MACE-MPA-0 (machine-learned potential) predicts that Zr₂TiWSi₄ in Pm, monoclinic (remark: without LO-TO splitting) has a top optical phonon of 381 cm-1.